Simulation summary

With Boltzmann equation in r²SCAN, we obtain for Ga8BiAs7 [F-43m] a r2SCAN Boltzmann-transport lattice thermal conductivity anisotropy (highest/lowest direction) at room temperature of 1.00, a 300 K lattice thermal conductivity (LTC) in the lowest-κ direction from r2SCAN Boltzmann transport calculations of 18.41 W/(m K), a mean phonon Γ/ω at room temperature (r2SCAN BTE) of 0.50 % and an orientationally averaged κ_lat at room temperature from r2SCAN of 18.4 W/(m K).